Computed values

Formula  Method  D(E) averaged from about 0.2 eV below to about 0.2 eV above E$_{F}$ [states/eV per atom]  avg. Fermi velocity v$_{F}$ [10⁵ m/s]  Hill shear modulus [GPa]  VRH Young's modulus [GPa]  C11 [GPa]  C12 [GPa]
L21 InPd$_{2}$Zr  WC  0.664  4.106  41.27  113.8  182.7  142.5